Simulation summary

CaNb3C4 [R-3m]
functional: r²SCAN
formation enthalpy: -0.41 eV atom⁻¹

Zn5Ga10Se12S8 [I-4]
functional: r2SCAN+rVV10
incompressibility: 52 GPa

Ba3Ag(PF6)8 [Amm2]
functional: HSE06+D3
atomic volume: 14.3 Å^3/atom

KGaTiO4 [I-4]
functional: r²SCAN
atomic volume: 17.9 Å^3/atom